{"compound": "K2CuP", "space_group": "Cmcm", "system": "neutral K vacancy, 32-atom cell, from the pure elements", "method": "GGA-PBEsol", "formation energy [eV]": 1.08}
{"compound": "GeHf₃O₈", "space_group": "P2/m, no. 10", "system": "neutral germanium-on-hafnium antisite (site 2 of 2), 24-atom supercell, referenced to the pure elements", "method": "MACE-MPA-0+D3(BJ) (machine-learned potential)", "formation energy [eV]": 6.29}
{"compound": "Rh2Cu", "space_group": "P-3m1", "system": "neutral Cu-on-Rh antisite, 27-atom cell, Rh-rich", "method": "r²SCAN", "formation energy [eV]": 0.01}
{"compound": "MgPd₄Ti₂Zn", "space_group": "R3̄m, no. 166", "system": "neutral palladium vacancy (8-fold site), 32-atom supercell, referenced to the pure elements", "method": "r2SCAN+SOC", "formation energy [eV]": 1.78}
{"compound": "Mg₁₄SnY", "space_group": "P6̄m2, no. 187", "system": "neutral hydrogen in an interstitial position, 32-atom supercell, referenced to the pure elements", "method": "MACE-MPA-0 (machine-learned potential)", "formation energy [eV]": -0.35}
{"compound": "Rh₅W", "space_group": "Amm2, no. 38", "system": "neutral rhodium vacancy (site 5 of 5), 36-atom supercell, W-rich conditions", "method": "PET-OMAD-S (machine-learned potential)", "formation energy [eV]": 2.02}
{"compound": "Ge₃MoSi₃W₂", "space_group": "Cm, no. 8", "system": "neutral germanium vacancy (next to 2 Ge, 2 Mo, 3 Si and 3 W), 27-atom supercell, referenced to the pure elements", "method": "optB88-vdW", "remark": "doubtful: it includes the strain energy of another functional's geometry", "formation energy [eV]": 1.03}
{"compound": "Al₂Ga₃InN₆", "space_group": "P3m1, no. 156", "system": "neutral argon in an interstitial position, 36-atom supercell, referenced to the pure elements", "method": "LDA", "remark": "doubtful: it includes the strain energy of another functional's geometry", "formation energy [eV]": 6.35}
{"compound": "NScZnZr₂", "space_group": "P4/mmm, no. 123", "system": "neutral oxygen in an interstitial position, 30-atom supercell, referenced to the pure elements", "method": "HSE", "remark": "doubtful: it includes the strain energy of another functional's geometry", "formation energy [eV]": -3.95}
{"compound": "Ba3YNb2O9", "space_group": "P-3m1", "system": "neutral Nb interstitial, 30-atom cell, from the pure elements", "method": "GGA-PBEsol", "formation energy [eV]": 5.73}
{"compound": "MoV₆W", "space_group": "Amm2, no. 38", "system": "neutral hydrogen in an interstitial position, 32-atom supercell, referenced to the pure elements", "method": "r²SCAN", "formation energy [eV]": -0.24}
{"compound": "Ga3AlP2As2", "space_group": "Cmm2", "system": "neutral Al-on-As antisite, 32-atom cell, from the pure elements", "method": "r²SCAN", "formation energy [eV]": 3.36}
{"compound": "CGa₆Hf₁₀", "space_group": "P3̄1m, no. 162", "system": "neutral hafnium vacancy (site 3 of 3), 34-atom supercell, referenced to the pure elements", "method": "PET-OMat-S (machine-learned potential)", "formation energy [eV]": 3.66}
{"compound": "Cd₄Te₅Zn", "space_group": "Cm, no. 8", "system": "neutral cadmium vacancy (site 1 of 4), 30-atom supercell, referenced to the pure elements", "method": "vdW-DF", "remark": "doubtful: it includes the strain energy of another functional's geometry", "formation energy [eV]": 1.59}
{"compound": "Ga₆Se₅Te", "space_group": "P3m1, no. 156", "system": "neutral selenium vacancy (site 3 of 5), 36-atom supercell, referenced to the pure elements", "method": "LDA", "remark": "doubtful: it includes the strain energy of another functional's geometry", "formation energy [eV]": 3.18}
{"compound": "Ag₂Mg₆Rh", "space_group": "P3̄m1, no. 164", "system": "neutral rhodium-on-silver antisite, 36-atom supercell, referenced to the pure elements", "method": "r²SCAN", "formation energy [eV]": -0.83}
{"compound": "Y2O2BrI", "space_group": "P4mm", "system": "neutral I-on-Br antisite, 48-atom cell, from the pure elements", "method": "rVV10", "formation energy [eV]": 0.52}
{"compound": "Cd₂MgS₄Zn", "space_group": "R3m, no. 160", "system": "neutral cadmium vacancy (site 1 of 2), 32-atom supercell, referenced to the pure elements", "method": "OFR2", "remark": "doubtful: it includes the strain energy of another functional's geometry", "formation energy [eV]": 4.15}
{"compound": "RuTe₂Zr₆", "space_group": "P31m, no. 157", "system": "neutral tellurium interstitial, 27-atom supercell, referenced to the pure elements", "method": "PET-OMAD-S (machine-learned potential)", "formation energy [eV]": 2.23}
{"compound": "Cd₅S₄Se", "space_group": "R3̄m, no. 166", "system": "neutral selenium-on-cadmium antisite (site 3 of 3), 30-atom supercell, referenced to the pure elements", "method": "r2SCAN+rVV10", "remark": "doubtful: it includes the strain energy of another functional's geometry", "formation energy [eV]": 2.40}
{"compound": "H₃LiO₆Se₂", "space_group": "P1, no. 1", "system": "neutral hydrogen vacancy (site 2 of 3), 72-atom supercell, referenced to the pure elements", "method": "GGA-PBEsol", "remark": "doubtful: it relaxed to a cell whose proportions differ from the given one's by over 8%", "formation energy [eV]": 2.82}
{"compound": "La2Pt4InSi3", "space_group": "P-4m2", "system": "neutral In-on-Pt antisite (site 2 of 3), 30-atom cell, from the pure elements", "method": "MACE-MPA-0 (machine-learned potential)", "formation energy [eV]": 1.77}
{"compound": "CaLaN₄", "space_group": "C2, no. 5", "system": "neutral lanthanum-on-calcium antisite, 24-atom supercell, referenced to the pure elements", "method": "GGA-PBEsol", "formation energy [eV]": -1.17}
{"compound": "BLaPtRh₂", "space_group": "P4/mmm, no. 123", "system": "neutral boron vacancy, 30-atom supercell, referenced to the pure elements", "method": "r2SCAN+SOC", "remark": "doubtful: it includes the strain energy of another functional's geometry", "formation energy [eV]": 0.98}
{"compound": "Ba₂O₅Ti₂", "space_group": "P4/mmm, no. 123", "system": "neutral barium-on-titanium antisite, 36-atom supercell, referenced to the pure elements", "method": "SCAN+rVV10", "remark": "doubtful: it includes the strain energy of another functional's geometry", "formation energy [eV]": 2.12}
{"compound": "BPd₆Y₂", "space_group": "Fm3̄m, no. 225", "system": "neutral boron vacancy, 36-atom supercell, referenced to the pure elements", "method": "PET-OMat-S (machine-learned potential)", "formation energy [eV]": -0.31}
{"compound": "Mg₃Ru", "space_group": "I4/mmm, no. 139", "system": "neutral ruthenium-on-magnesium antisite (site 2 of 3), 32-atom supercell, Ru-rich conditions", "method": "HSE", "remark": "doubtful: it includes the strain energy of another functional's geometry", "formation energy [eV]": 0.86}
{"compound": "ZrNi8Zn3", "space_group": "P3m1", "system": "neutral Zn vacancy (next to 12 Ni and 4 Zn), 36-atom cell, from the pure elements", "method": "LDA", "remark": "doubtful: it includes the strain energy of another functional's geometry", "formation energy [eV]": 2.10}
{"compound": "Cd₃S₂Se₄Zn₃", "space_group": "Pm, no. 6", "system": "neutral zinc vacancy (site 2 of 3), 24-atom supercell, referenced to the pure elements", "method": "HSE", "remark": "doubtful: it includes the strain energy of another functional's geometry", "formation energy [eV]": 4.56}
{"compound": "CaMg₆Y₂", "space_group": "P3̄1m, no. 162", "system": "neutral magnesium vacancy, 54-atom supercell, referenced to the pure elements", "method": "OFR2", "remark": "doubtful: it includes the strain energy of another functional's geometry", "formation energy [eV]": 1.32}
{"compound": "As₂K₃Na₂Rb", "space_group": "P3m1, no. 156", "system": "neutral sodium-on-potassium antisite (next to 4 As, 3 K, 3 Na and 1 Rb), 32-atom supercell, referenced to the pure elements", "method": "r2SCAN+D4", "formation energy [eV]": 0.09}
{"compound": "Pt2BiSb", "space_group": "P-6m2", "system": "neutral Bi vacancy, 32-atom cell, from the pure elements", "method": "LDA", "remark": "doubtful: it includes the strain energy of another functional's geometry", "formation energy [eV]": 2.54}